Simulation summary

| formula | symmetry | case | functional | remark | result | lab value |
|---|---|---|---|---|---|---|
| rock-salt SrO | Fm-3m | - | mBJ | - | theoretical band gap Eg 4.92 eV | band gap 5.8 eV |
| PdTeO₃ | P2₁/m, #11 | -0.5% biaxial strain in the (001) plane | r2SCAN+rVV10 | - | unit-cell edge length a 3.865 Å; unit-cell parameter b 6.214 Å; lattice parameter c 6.429 Å; crystal density 6.228 g/cm3; mean NN distance 1.929 Å; shortest Te nearest-neighbour distance 1.890 Å | - |
| In5As2Sb3 | R3m | +1.5% biaxial strain in the (11-20) plane | r2SCAN0 | - | theoretical direct band gap 0.354 eV | unstrained InAs0.4Sb0.6 (alloy, F-43m): optical gap 0.1 eV (298 K, approximate composition of gap minimum; may be raised by Moss-Burstein shift, optical absorption) |
| Rb2SrPb2Se4 | C2/m | - | SevenNet-l3i5 (machine-learned potential) | - | formation energy per atom -1.07 eV per atom | - |
| Hf₄NbVC₆ | C2/m, #12 | - | HSE06 | - | cell volume per atom 11.6 Å³/atom | - |
| VPd₂Pt | P4/mmm, #123 | - | MS-B86bl | - | electronic DOS in a window of about ±0.2 eV centered on the Fermi energy 0.720 states/eV per atom; Fermi-surface average of vF 2.869 10⁵ m/s; degree of spin polarisation around EF 66.90 %; maximum spin magnetic moment on a single atom 1.376 μ_B | - |
| NiLi₃ | P4/mmm, #123 | - | PBEsol | without LO-TO splitting | ω_max(Γ) 379 1/cm | - |
| Ca₂FeCo₃Si₄ | C222, #21 | - | PBEsol | - | cell volume per atom 14.6 Å³/atom | - |
| HfAuAl | P6₃/mmc, #194 | - | LDA | doubtful: it includes the strain energy of another functional's geometry | formation energy per atom -0.58 eV per atom | - |
| RbIrS₂ | R3m, #160 | - | MVS | - | average electron effective mass 0.47 m_e | - |
| VWN | P31m, #157 | - | r2SCAN | - | phonon-limited basal-plane resistivity at 300 K 69.13 μΩ-cm; phonon-limited resistivity along the c axis at 300 K 48.90 μΩ-cm; electron-phonon mass enhancement parameter λ 0.840; electronic mean free path at T = 300 K 2.050 nm | - |
| aluminum niobate | I-4m2, #119 | - | M06-SX | - | theoretical band gap Eg 3.68 eV | - |
| Ba2SrIn2As3P | Cm | - | PET-MAD-S 1.6 (machine-learned potential) | - | arithmetic mean of the Voigt and Reuss shear moduli 21.52 GPa; VRH Young's modulus 54.52 GPa; maximum phonon frequency at Γ (simulation cell) 246.9 1/cm; energy relative to the composition-weighted average of Ba₂SrIn₂As₄ and Ba₂SrIn₂P₄ in their C2/m forms 5.125 meV per atom; ν_VRH 0.267; longitudinal sound velocity vl (polycrystalline) 3.590 km/s | - |
| BaPtSn3 | I4mm | - | HISS+SOC | - | theoretical band gap Eg 0.00 eV | - |
| LaAgPdAu | Pmmm | - | PET-OMAD-S (machine-learned potential) | doubtful: it relaxed to a cell whose proportions differ from the given one's by over 8%; without LO-TO splitting | ω_max(Γ) 131 1/cm | - |
| Cu2TeI5Br | P1 | - | r2SCAN+D3(BJ) | - | cell volume per atom 34.1 Å³/atom | - |
| CuSnBi | P6₃mc, #186 | - | PET-OMAD-S (machine-learned potential) | - | arithmetic mean of the Voigt and Reuss shear moduli 14.68 GPa; VRH Young's modulus 40.45 GPa; elastic stiffness coefficient c11 76.12 GPa; elastic stiffness coefficient c12 43.56 GPa; elastic stiffness coefficient c13 48.48 GPa; elastic stiffness coefficient c33 63.91 GPa | - |
| Ba₂LaZrO₆ | C2/m, #12 | -1.6% uniaxial strain along [010] | TPSS | - | electronic DOS in a window of about ±0.2 eV centered on the Fermi energy 1.049 states/eV per atom | - |
| Rb₄Sn₃GeSb₂Bi₂ | Cm, #8 | - | r2SCAN | - | bulk elastic modulus 23 GPa | - |
| GaAl3N3P | Amm2 | -0.5% uniaxial strain along [010] | r2SCANh | - | theoretical direct band gap 0.499 eV | - |
| Mg₃ZnO₄ | Pmmm, #47 | - | PET-MAD-S 1.6 (machine-learned potential) | - | κl,avg (300 K) 17.35 W/(m K); average lattice thermal conductivity of the isotopically pure crystal at 300 K 17.96 W/(m K) | - |
| B2NP | R3m | -0.75% biaxial strain in the (0001) plane | r2SCAN | - | unit-cell edge length a 2.894 Å; lattice parameter c 28.59 Å; crystal density 3.201 g/cm3; mean NN distance 1.684 Å; shortest N nearest-neighbour distance 1.540 Å; d_max from N to its first coordination shell 1.745 Å | - |
| Ca₂N₂H | C2/c, #15 | on the lattice of Ba2N2H | AM05 | - | electronic DOS in a window of about ±0.2 eV centered on the Fermi energy 0.662 states/eV per atom | - |
| Rb₂NaAsBr₂Cl₄ | I4/mmm, #139 | - | LDA | doubtful | harmonic mean of the directional hole effective masses 2.514 m_e | - |